Hf4ZnGa (P4/mcc), (101) surface, 4.0 Å film
functional: DFT (PBEsol)
E_vac − E_F: 3.96 eV

MnSbTe (No. 14), (001) surface, 5.9-Å-thick slab
functional: BEEF-vdW
E_vac − E_F: 4.60 eV

HfNb₂CN₂ (No. 107), (110) surface, 4.4-Å-thick slab
functional: DFT (PBEsol)
E_vac − E_F: 2.99 eV

Sr₂CaAg₃ (No. 164), (10-10) surface, 9.3-Å-thick slab
functional: hybrid DFT (HSE06)
E_vac − E_F: 2.73 eV

TiCuSn4 (P4/mcc), (101) surface, 6.3 Å film
functional: DFT (PBEsol)
E_vac − E_F: 4.13 eV

CaPd2Sn, (001) film, about 11 Å thick (on the ordered crystal's own axes), with Sr for the outermost Ca
functional: HSE12
E_vac − E_F: 2.39 eV

Sc₂Cu₂Zn₃ (No. 12), (100) surface, 8.3-Å-thick slab
functional: DFT (r2SCAN)
E_vac − E_F: 3.40 eV

IrB, film with its surfaces parallel to the (100) planes, slab thickness of about 8 Å
functional: HSE03
E_vac − E_F: 5.20 eV

ZnInSn (No. 216), (110) surface, 4.6-Å-thick slab
functional: DFT (PBEsol)
E_vac − E_F: 4.18 eV

HfNb₂Ge, film with its surfaces parallel to the (001) planes, approximately 8 Å thick, indexed in the ordered unit cell, with V on the outermost Nb sites
functional: DFT (PBEsol)
E_vac − E_F: 4.20 eV

ordered ZrSb₀.₅As₀.₂₅P₀.₂₅ (No. 164), (11-20) surface, 5.7-Å-thick slab
functional: SOGGA
E_vac − E_F: 4.02 eV

ordered Ta₃W₀.₅Mo₀.₅ (No. 139), (100) surface, 9.1-Å-thick slab
functional: hybrid DFT (HSE06)
E_vac − E_F: 4.86 eV